With HSE06 on r2SCAN geometries, we obtain for bulk SiGe (F-43m) in which S substitutes for 6.25% of the Ge (N_S = 1.5×10²¹ cm⁻³) (chemically ordered alloy, periodic neutral impurities, r2SCAN lattice of the undoped host, spin-orbit coupling neglected) (remark: not checked against measurements; its carriers are neither clearly free nor bound) a shift of the valence band edge on doping (aligned at the host's cores) of -0.195 eV, a spectral weight kept by the valence band edge of 92 % and a share of the valence band edge on S of 2.6 %.
With r2SCAN+rVV10, we obtain for a freestanding (001)-oriented Hf0.5Zr0.5O2 thin film 6 cation layers thick, cut from the ferroelectric orthorhombic Pca2_1 phase (polarization parallel to c, Hf and Zr on alternate planes, 1×2 cell, 2 × (OH⁻ added at the polarization's positive face, H⁺ added at its negative face), 2 Sc substituting Hf and 1 O vacancy per 53 Å² cell, dopants in the middle layers of the film) (remark: not checked against measurements; includes a rearrangement of a face; sensitive to the arrangement of H; its sign can depend on which middle layer the dopants took) a change on doping in the vacuum-level step (polarization's positive face minus polarization's negative face) of -1.25 eV.
With DFT (r2SCAN), we obtain for Os (space group P63/mmc) (tensile axis ∥ [10-10], all other σ_ij = 0) (remark: past the first instability in r2SCAN) a volume change (at 15% tensile strain) of 8.6 %, a volume change (at 17.5% tensile strain) of 9.8 % and a volume change (at 20% tensile strain) of 10.9 %.
With collision-limit rate theory on ωB97M-V//ωB97X-D3(BJ), we obtain for the gas-phase abstraction Si(CH3)3(N(CH3)2) + Br → Si(CH2)(CH3)2(N(CH3)2) + HBr (remark: no saddle was found, and the real rate may be far lower) a log10 of an upper bound on the reaction probability per collision (100 °C, high-pressure limit) of -7.6, a log10 of an upper bound on the reaction probability per collision (200 °C, high-pressure limit) of -5.6, a log10 of an upper bound on the reaction probability per collision (300 °C, high-pressure limit) of -4.3 and a log10 of an upper bound on the reaction probability per collision (400 °C, high-pressure limit) of -3.4.
With DFT (r2SCAN), we obtain for VSi2 (space group P6222) (C40 structure, in shear on (0001) along [-12-10], other stresses relaxed) a lowest phonon frequency (of the zone-centre optical modes, negative if imaginary, at 19.2% shear strain) of 2.66 THz.
With DFT (PBEsol), we obtain for CaTiO3 (perovskite, 8 f.u. cell, 4 Pb in place of Ca) (single SQS realization in space group P42mc, no external stress, a ≤ b ≤ c in the pseudocubic frame) (remark: not checked against measurements; functionals give different forms of the perovskite cell) a lattice constant a of 3.798 Å, a lattice constant b of 3.798 Å, a lattice constant c of 4.228 Å and a volume per formula unit of 60.99 Å³.
With optB86b-vdW, we obtain for a bilayer of GaSe-type GaInS2 (S-Ga-In-S from the bottom) on GaSe-type GaInS2 (S-In-Ga-S from the bottom) in AbbA BccB stacking (site letters run upward through the stack, cations lowercase and anions uppercase) (remark: not checked against measurements) an interlayer spacing between the facing atomic planes of 3.050 Å, an electrostatic potential step (vacuum above minus below) of -6.4 mV, an interlayer shear mode of rigid layers of 16.2 cm-1, an interlayer breathing mode of rigid layers of 28.3 cm-1 and a mean electrostatic potential at the upper layer's atoms minus the lower's of -6.3 mV.
Calculations on an F atom (bonded to Ga of the surface) of reacted WF6 (split into F5W (on Ga and O) and F (on Ga)) on clean β-Ga2O3(010) slab (adsorbed at an areal density of 0.73/nm²) with HSE06 ΔSCF on r2SCAN+rVV10 geometries (remark: its lab check passed, but had no case like this; the surface is metastable, as it has a lower form; other products may be lower) yield a core-level F 1s binding energy (from the vacuum level of the adsorbate-free surface, calibrated to one measured line) of 689.05 eV.
With harmonic transition-state theory on optB88-vdW//rev-vdW-DF2, we obtain for the reaction CH3CH2I* → C2H5* + I* on Rh(111) precovered with 1.9 (Cp) per nm² (1.57 nm² cell) (remark: the same calculation in rev-vdW-DF2 missed its lab check on clean surfaces' barriers) a log10 of the forward rate constant in s⁻¹ (200 °C) of 9.7, a log10 of the forward rate constant in s⁻¹ (300 °C) of 10.3, a log10 of the forward rate constant in s⁻¹ (400 °C) of 10.7 and a log10 of the backward rate constant in s⁻¹ (300 °C, per site at unit coverages) of -1.9.
Calculations on SiH3OCH(CH3)2* on TiSi2(131) (C54 phase, Si/Ti termination, cell with a < b < c) with RPBE//rev-vdW-DF2 (remark: the same calculation in rev-vdW-DF2 missed its lab check; some starts fell apart, so it may be short-lived) yield an adsorption energy (negative if bound) of -0.71 eV and a formation energy (against CH4(g), H2O(g), SiH4(g) and H2(g)) of 1.40 eV.
Calculations on aqueous [Mo(C2H5O7P2)(OH)(H2O)3]⁻ (octahedral, quartet, ligand bound by 2 phosphoryl O, protonated at alcohol O and phosphoryl O; ligand, in any protonation state: 1-hydroxyethane-1,1-diphosphonate) with B3LYP-D4/C-PCM with no outer waters yield a O-H bond length of the most positive H of 0.972 Å, a zero-point energy of 481.8 kJ/mol and a coordination number of Mo of 6.
Calculations on the Li_{Mg}–B_{Mg} complex in B1 MgO (charge -1, spin 1/2, about Cs symmetry, nucleus: Mg with 6 O at 2.04 to 2.14 Å and 1 B at 2.51 Å, 2.51 Å from the atom with the most spin, mean of 2 alike) with hybrid DFT (HSE06) (remark: the isotropic part lacks core polarization) yield an isotropic ²⁵Mg hyperfine coupling a of -3.81 MHz and an axial ²⁵Mg hyperfine coupling b (A∥ = a + 2b) of -0.14 MHz.
With RPBE on r2SCAN geometries, we obtain for Na migration by the vacancy mechanism in Nb2N (space group P-31m) (on Nb's site, paired with a vacancy of Nb) (remark: the same calculation in r2SCAN missed its lab check) an activation energy of diffusion at a fixed vacancy concentration of 3.11 eV.
Calculations on an In atom (bonded to 7 O at 2.17 to 2.52 Å) in amorphous InGaZnO4 quenched at 3 K/ps (no defects, quench #6) with DFT (r2SCAN) (remark: such values missed their lab check, which had only other elements; a learned potential made the glass) yield a quadrupole coupling C_Q of ¹¹⁵In of -191 MHz and a field-gradient asymmetry η of 0.72.
Calculations on an ordered monolayer of the carboxylic acid C3H6O2 (R-COOH → RCOO* + ½ H2, R = ethyl) on bare Pt(111) (5 molecules per nm², 1 per cell) with optB88-vdW on rev-vdW-DF2 geometries (remark: not checked against measurements; noisy by about 0.05 eV) yield a work function of the uncoated surface of 6.01 eV.
Calculations on one triplet O2 molecule in amorphous-phase Sc2O3 (at the bottleneck of one simulation cell, centered 1.96 Å from the nearest atom of the unperturbed glass, shortest guest–host contact O···O 2.02 Å) with rev-vdW-DF2 on r2SCAN+rVV10 geometries (remark: not checked against measurements; a learned potential made the glass; bonds of the glass change; the search can miss sites where the gas takes an electron or reacts; for the intact gas, which may also react with the glass; the gas is partly an ion, which semilocal DFT favours; some of the gas's spin passes to the glass; a lower path may be missing) yield a barrier to permeation (highest point of the easiest path through the glass, relative to the free gas) of 4.06 eV and a barrier to diffusion (highest point of the easiest path through the glass, relative to the lowest site) of 2.73 eV.
With r2SCAN+rVV10, we obtain for a loss peak (mostly the O-H stretch of hydrogen-bonded OH bonded to two Hf) in the infrared difference spectrum (after less before, reacting groups only, field normal to the surface, 20 cm-1 line width) of the step OH* + MeSO3H → O3SMe* + H2O on hydroxylated monoclinic HfO2(-111), with 2.3 terminal OH and 2.3 bridging OH per nm² (1.3 nm² cell) (remark: such values missed their lab check in r2SCAN+rVV10; the product may have lower forms) a harmonic wavenumber of 3112 cm-1.
With optB88-vdW//rev-vdW-DF2, we obtain for the reaction Ir(C2H4)2(acac)* → Ir(C2H4)(acac)* + C2H4* on Ir(111) precovered with 5.6 CO per nm² (1.61 nm² cell, acac: acetylacetonate) (remark: the same calculation in rev-vdW-DF2 missed its lab check on clean surfaces' barriers; it binds differently on the clean surface; the clean surface's value is doubtful) an energy of the transition state less that on the clean surface, both relative to the gas of 0.99 eV.
Calculations on interstitial O near the interface of amorphous Hf0.5Zr0.5O2 on amorphous SiO2 (5.8 Å into the amorphous Hf0.5Zr0.5O2 from interface 2, bonded to 2 O at charge +2, bonded to 1 Hf + 2 Zr at charge -2) with hybrid DFT (HSE06) (remark: one site in one model; the defect moves or rebonds away from this site; not converged with the cell's size; its depth differs with its charge; this method missed its lab check) yield a transition level above valence band of amorphous Hf0.5Zr0.5O2 (0/-2) of 1.86 eV, a transition level below conduction band of amorphous Hf0.5Zr0.5O2 (0/-2) of 3.45 eV, a transition level above valence band of amorphous SiO2 (0/-2) of 2.44 eV and a transition level below conduction band of amorphous SiO2 (0/-2) of 5.04 eV.
Calculations on the V_{O}–Ge_{Al} complex in α-Al2O3 (space group R-3c) (spin state with total moment 1 μB for defect charge +2 and 0 μB for defect charge +1) with DFT (r2SCAN) (remark: one charge is never the lowest (negative U); such values missed their lab check) yield a relaxation energy (charge +2, from the geometry of charge +1) of 1.72 eV, a Huang Rhys factor (charge +2, from the geometry of charge +1) of 43, an effective phonon energy (charge +2, along the +2/+1 configuration coordinate) of 34 meV, a relaxation energy (charge +1, from the geometry of charge +2) of 1.74 eV, a Huang Rhys factor (charge +1, from the geometry of charge +2) of 51 and an effective phonon energy (charge +1, along the +2/+1 configuration coordinate) of 28 meV.
Calculations on Ge(111) bearing one Cl per top Ge atom, following adsorption of 3.2 Cl per nm² (1.25 nm² supercell) with r2SCAN+rVV10 (remark: a rebuilt layer, which a real surface needn't reach) yield a mean Bader charge before the modification (lifted surface Ge bonded to 1 Cl of the added atoms) of -0.01 e, a mean Bader charge after the modification (lifted surface Ge bonded to 1 Cl of the added atoms) of 0.61 e, a mean length of the intact back bonds to Ge before the modification (lifted surface Ge bonded to 1 Cl of the added atoms) of 2.436 Å and a mean length of the intact back bonds to Ge after the modification (lifted surface Ge bonded to 1 Cl of the added atoms) of 2.501 Å.
With r2SCAN+rVV10, we obtain for the reaction OH(surface) + HCl(g) → Cl(surface) + H2O(g) on α-quartz SiO2(10-10) with 7.6 vicinal silanols per nm², after replacing 5.3 OH per nm² by Cl (1.31 nm² cell) (remark: not checked against measurements) a mean reaction energy (from zero up to this coverage) of 0.43 eV and a mean reaction energy (from 2.3 per nm² up to this coverage) of 0.40 eV.
With binary-encounter-Bethe (BEB) theory on G0W0 levels//ωB97X-D3(BJ), we obtain for gaseous IrH3 (name: iridium trihydride) (remark: not checked against measurements) a total electron-impact ionization cross section at 10 eV of 0.335 Å², a total electron-impact ionization cross section at 12 eV of 1.06 Å², a total electron-impact ionization cross section at 15 eV of 2.61 Å², a total electron-impact ionization cross section at 20 eV of 4.86 Å², a total electron-impact ionization cross section at 30 eV of 7.42 Å² and a total electron-impact ionization cross section at 50 eV of 9.04 Å².
With harmonic transition-state theory on optB88-vdW//rev-vdW-DF2, we obtain for Ta(NH)I3* + H* → Ta(NH)I2* + HI* on the N-terminated ε-TaN(10-11) surface (remark: the same calculation in rev-vdW-DF2 missed its lab check on barriers; the barrier may be far too high, as the path may not begin at the reactant's lowest pose) a log10 of the backward rate constant in s⁻¹ (300 °C, per site at unit coverages) of -3.9.
Calculations on the reaction La* + 3 Cl* + CH3OH(g) → La vacancy + LaCl2(OCH3)(g) + HCl(g) at a top La atom (originally bonded to 8 Cl) on LaCl3(10-10) slab (1.96 nm² supercell) with r2SCAN+rVV10 (remark: this method missed its lab check on which materials etch) yield an overall reaction energy per atom removed of 5.36 eV.
Calculations on the C_{i}–Pt_{Si} complex in diamond cubic Si (N↑ − N↓ equivalent to 0 μB at q = 0 and 1 μB at q = -1, higher-lying local minimum at q = -1) with HISS (remark: the same atoms are lower as another defect; the spin is unsure; from an extrapolated curve; such barriers missed their lab check, and real ones can be far lower) yield a classical capture barrier from the configuration-coordinate curves (electron capture at charge 0) of 0.72 eV.
With ωB97M-V/C-PCM//B3LYP-D4, we obtain for the aqueous cleavage of the In-N bond of In(OH)2(H2O)-NHIn(OH)2(H2O) (a cluster model of InN) by acid hydrolysis with H3O⁺ (3 further explicit waters, etchant at 1 mol/L, hydrolysis) (remark: this method missed its lab check; the metal has fewer neighbors than in many solids, so may react far more easily than its film; the metal may hold too few waters; ωB97M-V's barriers on metals are below measured ones; forms with a further bridge, which can be much lower, were left out) a Gibbs energy barrier at 25 °C (largest rise from the reactants or any minimum reached first) of 79.3 kJ/mol and a log10 of the Eyring rate per bond in s⁻¹ (25 °C, 1 mol/L of etchant) of -1.1.
Calculations on H_i at the In core of the Lomer edge dislocation in InP (space group F-43m) (Burgers vector 1/2⟨110⟩, line along ⟨110⟩, glide plane (001), core structure: 5/7 ring, one defect per 16.7 Å of line) with DFT (r2SCAN) (remark: the crystal between the cell's cores is strongly sheared) yield a distance from H to its nearest atom (at the core, charge +1) of 1.88 Å, a Löwdin charge of H (at the core, charge +1) of -0.14 e, a distance of its best site from the core's centre (charge +1) of 1.4 Å and an excess Voronoi volume of its best site in the clean core (charge +1) of 0.4 %.
With HSE06 on r2SCAN geometries, we obtain for an O atom (bonded to 1 In and 2 Ga at 1.83 to 2.15 Å) in amorphous InGaO_x (In/Ga = 3/1) (no defects, quench #8) (remark: such values missed their lab check; a learned potential made the glass) a quadrupole coupling C_Q of ¹⁷O of 5.10 MHz.
With r2SCAN+rVV10, we obtain for W(CO)6 adsorbed on bare GaAs(110) (coverage 0.74 per nm², intact) a net Bader charge on the adsorbate of -0.06 e and a vacuum level shift on adsorption of -0.36 eV.
With rev-vdW-DF2, we obtain for the elementary step CCO* → C2* + O* on O-covered Mo(321) with 18.9 preadsorbed O atoms per nm² (supercell area of 1.11 nm²) (remark: this method missed its lab check on clean surfaces' barriers; the surface itself rearranges; the layer rearranges into a higher form than its reference, and a lower one may exist; an adsorbed state may be short-lived; the layer has a lower arrangement that the search missed; the barrier may be too high, as the path starts above the reactants' lowest state; counts from the reactant's rearranged layer; the top may be too high, as its layer is in a higher form than the reactant's; may include a further rebuilding of the surface) a reverse activation barrier from the separately adsorbed products of 2.55 eV.
Calculations on C substituting for As at the As core of a 90° Shockley partial in AlAs (space group F-43m) (Burgers vector 1/6⟨112⟩, line along ⟨110⟩, glide plane (111), core structure: glide set, with the double-period reconstruction, one defect per 16.1 Å of line) with DFT (r2SCAN) yield a distance from C to its nearest atom (at the core, charge -1) of 1.96 Å, a Löwdin charge of C (at the core, charge -1) of -1.09 e, a distance of its best site from the core's centre (charge -1) of 4.3 Å and an excess Voronoi volume of its best site in the clean core (charge -1) of -6.1 %.